Simulation summary

Task: estimate the ωB97M-V//ωB97X-D3(BJ) result for the gas-phase dissociative ionization e⁻ + Si(nPr)(OMe)3 → Si(OMe)3⁺ + nPr + 2 e⁻ (remark: not checked against measurements).
Answer: 0 K thermochemical threshold energy 10.03 eV

Q: What does DFT-PBEsol give for rutile TiO2 with 1 Sc for Ti and 1 F for O in 16 formula units (lowest arrangement found, stress-free, space group Cm, the ideal rutile cell's axes a ≤ b) (remark: the same calculation in PBEsol on the r2SCAN+rVV10 structure missed its lab check)?
A: The ε∞ along a is 6.85, the relative permittivity at optical frequencies for E ∥ b is 6.85 and the cc component of the high-frequency dielectric tensor ε∞ is 8.19.

Q: What does RPBE on rescaled r²SCAN geometries give for a free-standing (110) slab, 2.29 nm thick, of cubic Rh (space group Fm-3m, No. 225) (17 ML thick) (remark: functionals differ widely on its moments)?
A: The max. site magnetic moment is 0.00 μB.

Q: What does PBEsol (partly with r²SCAN force constants) + T-matrix and Boltzmann transport give for As on Zn's site in ZnInGaO4 (space group R3m) (ordered model, charge +3, no free-carrier scattering, 1e20 defects/cm³, averaged over directions) (remark: the same calculation in r2SCAN missed its lab check on dopants that give free carriers; the defect's scattering is probably a little low; the real, disordered material conducts heat much less well)?
A: The κ_lat at room temperature with boundary scattering (L = 20 nm) is 4.21 W/mK, the κ_lat at room temperature with boundary scattering (L = 100 nm) is 6.69 W/mK and the κ_lat at room temperature with boundary scattering (L = 1000 nm) is 11.1 W/mK.

Task: estimate the DFT-r2SCAN result for 3.12 cat.% Al + 3.12 cat.% Sc co-doped tetragonal ZrO2 (P42/nmc) with compensating O vacancies on 1.56% of O sites (zero stress, one Zr30AlScO63 special quasirandom structure (SQS)) (remark: not checked against measurements).
Answer: ε∞ (mean) 5.00

Q: What does PBEsol (partly with r²SCAN force constants) + T-matrix and Boltzmann transport give for aluminum vacancies in wurtzite AlN (q = -3, defect density 1×10²⁰ cm⁻³, RTA at 300 K, without phonon-carrier scattering) (remark: the same calculation in r2SCAN missed its lab check on dopants that give free carriers; the defect's scattering is probably a little low; a lower structure may have been missed; this charge state may not be the stable one; rough, as a distortion around the defect is nearly unstable)?
A: The phonon frequency at 50% cumulative lattice thermal conductivity is 3.4 THz and the phonon mean free path (MFP) at which cumulative κ reaches 50% of the total is 300 nm.

Q: What does r²SCAN+rVV10 give for the reaction [CH3O]* + Hf(NMe2)4 → NMe2* + [CH3O]Hf(NMe2)3 (Hf(NMe2)4 = tetrakis(dimethylamido)hafnium) at a full inhibitor layer of trimethoxy(propyl)silane (bound by Si(nPr)(OMe)3 → SiC5H13O2* + CH3O*; 1.7 per nm²) on clean TiN(100) (supercell area of 1.78 nm²) (remark: not checked against measurements; an unconfirmed saddle)?
A: The apparent barrier (transition state vs. separated reactants) is 0.31 eV.

Task: estimate the DFT-HSE06 result for a Hf atom (bonded to 7 O at 1.99 to 2.50 Å; 5.3 Å into the amorphous HfO2 from the interface) in a stack of amorphous InGaZnO4 with an amorphous HfO2 overlayer (remark: one small model of the interface).
Answer: ground-state IAO charge of Hf 1.52 e

Task: estimate the RPBE ΔSCF on r²SCAN+rVV10 geometries result for an Al atom (bonded to 3 Cl, and to 2 Mo of the surface) of intact adsorbed AlCl3 on Mo(110) (clean surface) (areal coverage of 0.89 per square nanometer) (remark: its lab check passed, but had no case like this; its calibration, in a metal, may not carry over; at best metastable, as a reacted form is lower).
Answer: aluminum 2p3/2 electron binding energy below the Fermi level after calibration against a single experimental peak 73.66 eV

Task: estimate the DFT-HSE06 result for a (Ga2Al)≡N• dangling bond near the Si3N4/polar Al0.25Ga0.75N interfaces (0.9 Å into the Al0.25Ga0.75N from interface 2, the N face, (000-1), of Al0.25Ga0.75N against Si3N4, total charge 0, reaction: N• + H2 → N-H + H) (remark: one path at one site in one model; the released atom ends up bonded, not free; an end point may not be fully relaxed; more than one step, with one saddle converged; the path dips below its end; not checked against measurements).
Answer: reverse barrier 0.92 eV

Q: What does PBEsol on HSE06 geometries give for the Si–In complex (Si_i–In_Si) in c-Si (charge 0, spin 1/2, about Cs symmetry, nucleus: Si with 4 Si at 2.35 to 2.40 Å, 2.73 Å from the atom with the most spin) (remark: probably depends on the cell's size; rough, as it's sensitive to the k-mesh; the isotropic part lacks core polarization)?
A: The ²⁹Si Fermi contact term is -3.89 MHz and the ²⁹Si anisotropic hyperfine parameter b (with A∥ = a + 2b) is 0.29 MHz.

Q: What does ωB97M-V/SMD//B3LYP-D4 with 12 explicit outer waters give for aqueous C2H7NO (singlet, protonated at alcohol O; ligand, in any protonation state: ethanolamine)?
A: The average total charge on the outer waters (IAO analysis) is -0.15 e.

Q: What does DD-r²SCAN give for interstitial Ir (Ir_i) in beta-Si3N4 (μ_tot(q = +2) = 1 μB, μ_tot(q = +1) = 2 μB) (remark: such values missed their lab check)?
A: The 0 K emission peak width (FWHM) for capture of a CBM electron by the +2 charge state is 0.65 eV.

Task: estimate the DFT-r2SCAN result for a Cl dopant on a F site (ClF) in cubic CaF2 (space group Fm-3m, No. 225).
Answer: dNN(Cl–F) at q = +4 1.77 Å, Cl dopant offset from the lattice site at q = +4 1.86 Å, dNN(Cl–F) at q = +2 1.86 Å, Cl dopant offset from the lattice site at q = +2 0.04 Å, dNN(Cl–F) at q = +1 2.43 Å and Cl dopant offset from the lattice site at q = +1 0.01 Å

Task: estimate the transition-state theory on rev-vdW-DF2//r²SCAN+rVV10 result for trimethylaluminium adsorbed on amorphous Al2O3 film surface with an areal OH density of 7.2/nm² (1.11 nm² surface unit cell, gas-phase pressure of 10 Pa) (remark: not checked against measurements; includes a surface proton's move; one patch of a glass that a learned potential made; the slab has a lower form).
Answer: log10 of the fractional coverage of physisorbed or chemisorbed intact molecules in equilibrium with the gas at 250 °C, not counting reactions -0.4

Task: estimate the r²SCAN ΔSCF on HSE06 geometries result for an O atom (bonded to 2 Si at 1.57 to 1.75 Å with an angle of 136°; 2.3 Å from the defect's centre; 3.1 Å into the amorphous SiO2 from the interface) at interstitial H (charge -1; 4.5 Å into the amorphous SiO2 from the interface) in a stack of SiO2 on strained Si0.5Ge0.5(001) lattice-matched in plane to Si (remark: atoms' shifts narrowly missed their lab check; one small model of the interface; the alloy is an ordered stand-in).
Answer: defect-induced shift in the O 1s binding energy of the same atom -2.67 eV